tetragonal cesium gallium oxide (Cs9GaO4) (I4/mcm) by r2SCAN+rVV10 -> O 2p electron count per atom (filled states) 5.3, mean energy of the filled oxygen 2p states measured from the Fermi level -2.99 eV
orthorhombic intermetallic La2Au5Zn5 (Pmmm) by DFT (r2SCAN) -> imaginary part of the interband dielectric function at 3 eV 6.2, imaginary part of the interband dielectric function at 5 eV 7.3